Computed values

At the RPBE//rev-vdW-DF2 level, CH3CH(CH3)OH(a) → CH3C(CH3)OH(a) + H(a) on the Mo(110) surface with a preadsorbed chlorine density of 8.0 atoms/nm² (1.12 nm² of surface per periodic cell) (remark: the layer rearranges into a higher form than its reference, and a lower one may exist; the barrier may be too low, as DFT didn't follow the whole path) shows a saddle-point energy with respect to the gaseous reactant of 2.27 eV.

According to RPBE//rev-vdW-DF2, Ru(tmm)(CO)3(ads) → Ru(CO)3(ads) + tmm(ads) on O-precovered (8.9 per nm²) Ru(10-15) (1.69 nm² cell, tmm: trimethylenemethane) (remark: the layer has a lower arrangement that the search missed; the layer rearranges into a higher form than its reference, and a lower one may exist; the search may have missed a lower arrangement of the layer) has a saddle-point energy with respect to the gaseous reactant of 0.87 eV.

At the optB88-vdW//rev-vdW-DF2 level, RhH(CO)4(ads) → Rh(CO)4(ads) + H(ads) on Rh(111) at a CO precoverage of 6.0 nm⁻² (1.01 nm² of surface per periodic cell) (remark: the same calculation in rev-vdW-DF2 missed its lab check on clean surfaces' barriers; the layer rearranges into a higher form than its reference, and a lower one may exist; any barrier to entering the layer is left out) shows a saddle-point energy with respect to the gaseous reactant of -3.04 eV.